Calculated properties

DFT (PBEsol) predicts that Al5P4As (I-4m2) (at 4 GPa) (remark: without LO-TO splitting) has a maximum zone-center phonon frequency (no LO-TO splitting) of 487 cm-1.
rigid-ion Morse (force field) predicts that Ba₃NiO₄ (R3̄c) (+2.4% uniaxial strain along [11-20], other dimensions held) (remark: without LO-TO splitting) has a maximum zone-center phonon frequency (no LO-TO splitting) of 623 cm-1.